{"formula": "delta-NbN", "case": "under 10 GPa", "xc": "revTPSS", "near-Fermi-level density of states (DOS, window half-width ≈ 0.2 eV) [states/eV per atom]": 0.482, "Fermi velocity averaged over the Fermi surface [10⁵ m/s]": 8.277}